formula & system & method & remark & result \\
\hline
Si-doped GaAlAs₂ (P-4m2, 1.4×10²¹ cm⁻³, 12.5% of Al sites substituted) & non-SOC calculation, ordered alloy host at its undoped r2SCAN lattice constants, periodic neutral impurity array & DFT (r2SCAN) & not checked against measurements & calculated band gap of the undoped host 1.448 eV \\
heavily doped GaAs (F-43m) with 3.12% substitution of As by Sb ([Sb] = 6.9×10²⁰ cm⁻³) & without spin-orbit coupling, periodic arrangement of neutral dopant atoms, undoped bulk r2SCAN cell dimensions & DFT (r2SCAN) & not checked against measurements & calculated band gap of the undoped host 0.926 eV; calculated gap between the doped cell's filled and empty bands (at the sampled k-points) 0.917 eV \\
2H-MoTe₂ (P63/mmc) doped on the Te site to N/(N + Te) = 6.25% (1.6×10²¹ cm⁻³) & bulk layered host at its undoped r2SCAN+rVV10 lattice constants, regularly spaced neutral dopants, without spin-orbit effects & TASK on r2SCAN+rVV10 geometries & not checked against measurements & calculated band gap of the undoped host 1.085 eV \\
InGaZnO₄ (space group R3m) doped with 1.4×10²¹ cm⁻³ Mn on 11.1% of the Ga sites & non-SOC calculation, crystal with distinct Ga and Zn layers, ordered array of charge-neutral dopants, undoped lattice constants from r2SCAN & HSE06 on r2SCAN geometries & not checked against measurements & calculated band gap of the undoped host 2.995 eV \\
MgZnO₂ (Pmc21) with 12.5% of the Mg sites occupied by Si (2.6×10²¹ cm⁻³) & non-SOC calculation, ordered alloy host at its undoped r2SCAN lattice constants, periodic neutral impurity array & LAK on r2SCAN geometries & not checked against measurements & calculated band gap of the undoped host 2.852 eV \\
F-43m phase of ZnTe with In-for-Zn substitution at 6.25% of the Zn positions (doping level 1.1×10²¹ cm⁻³) & neutral dopants in a periodic supercell, lattice constants fixed at the undoped r2SCAN+rVV10 values, without SOC & LAK on r2SCAN geometries & not checked against measurements & calculated band gap of the undoped host 2.134 eV \\
γ-InSe (R3m) with 6.25 at.% of the In sublattice occupied by Si (1.1×10^21 cm^-3) & bulk layered crystal, periodic neutral dopants, site beside 3 Se and 1 In (upper half of its layer, along z), undoped r2SCAN+rVV10 lattice, site symmetry 3m, no SOC & HSE06 on r2SCAN+rVV10 geometries & not checked against measurements & calculated band gap of the undoped host 1.119 eV \\
heavily doped InAs (F-43m) with 1.56% substitution of In by Sc ([Sc] = 2.8×10²⁰ cm⁻³) & neutral dopants in a periodic supercell, lattice constants fixed at the undoped r2SCAN+rVV10 values, without SOC & LAK on r2SCAN geometries & not checked against measurements & calculated band gap of the undoped host 0.589 eV; calculated gap between the doped cell's filled and empty bands (at the sampled k-points) 0.663 eV \\
cubic BN (F-43m) doped with Mg on 1.56% of the B sites (1.3×10²¹ cm⁻³) & without spin-orbit coupling, periodic arrangement of neutral dopant atoms, undoped bulk r2SCAN cell dimensions & TASK on r2SCAN geometries & not checked against measurements & calculated band gap of the undoped host 5.445 eV \\
cubic BN (F-43m) with Si on 6.25% of the N sites (5.3×10²¹ cm⁻³) & periodic array of neutral dopants, at the undoped r2SCAN lattice, site symmetry -43m, no spin-orbit coupling & HSE06 on r2SCAN geometries & not checked against measurements & calculated band gap of the undoped host 5.787 eV \\
BAs (F-43m) with Si on 3.12% of the B sites (1.1×10²¹ cm⁻³) & periodic array of neutral dopants, at the undoped r2SCAN lattice, no spin-orbit coupling & LAK on r2SCAN geometries & not checked against measurements & calculated band gap of the undoped host 1.714 eV \\
2H-WS₂ (space group P63/mmc) with I replacing 1% of the S atoms (3.7×10²⁰ cm⁻³) & bulk layered host at its undoped r2SCAN+rVV10 lattice constants, regularly spaced neutral dopants, without spin-orbit effects & r2SCAN on r2SCAN+rVV10 geometries & not checked against measurements & calculated band gap of the undoped host 1.149 eV \\
ZnO (space group P6_3mc) doped with 5.9×10²⁰ cm⁻³ of As replacing 1.39% of the Zn atoms & periodic neutral dopants, r2SCAN lattice of the undoped material, dopant site symmetry m, SOC not included & DFT (r2SCAN) & not checked against measurements & calculated band gap of the undoped host 1.232 eV \\
cubic BN (F-43m) doped with Mg on 3.12% of the B sites (2.7×10²¹ cm⁻³) & without spin-orbit coupling, periodic arrangement of neutral dopant atoms, undoped bulk r2SCAN cell dimensions & HSE06 on r2SCAN geometries & not checked against measurements & calculated band gap of the undoped host 5.785 eV \\
4H-SiC (P63mc) with Se on 2.78% of the C sites (1.3×10²¹ cm⁻³) & periodic array of neutral dopants, site beside 4 Si (hexagonal), at the undoped r2SCAN lattice, site symmetry m, no spin-orbit coupling & HSE06 on r2SCAN geometries & not checked against measurements & calculated band gap of the undoped host 3.137 eV \\
wurtzite CdS, space group P6₃mc (No. 186), doped with Br at 2.78% of the S sites (5.5×10^20 cm^-3) & neutral dopants in a periodic supercell, lattice constants fixed at the undoped r2SCAN+rVV10 values, without SOC & TASK on r2SCAN geometries & not checked against measurements & calculated band gap of the undoped host 2.785 eV \\